Computed values

BiC2O3 (space group C2/m, no. 12), -1.6% biaxial strain in the (100) plane
functional: HSE06+D3
remark: without LO-TO splitting
highest-frequency Γ mode without LO–TO splitting: 1895 cm^-1

Ag2Ba2O3S (space group Fmmm, no. 69)
functional: DFT-HSE06
shear sound speed (polycrystalline): 2.313 km s⁻¹
Debye temperature from elastic constants: 287.0 K

CaZrIr2Al (space group I-4m2)
functional: DFT-r2SCAN
D(E) averaged from about 0.2 eV below to about 0.2 eV above E_F: 0.476 states/eV per atom
ħω_p (directional average): 3.432 eV
ab-plane unscreened plasma frequency: 3.297 eV
ħω_p,c: 3.686 eV
orientation-averaged ρλ product: 19.14 10⁻¹⁶ Ω m²
basal-plane resistivity scaling figure of merit (ρ_0λ): 21.76 10⁻¹⁶ Ω m²

AsBaGaRh2 (space group I4mm, no. 107), -0.5% biaxial strain in the (100) plane
functional: optB88-vdW
volume per atom: 21.7 Å3/atom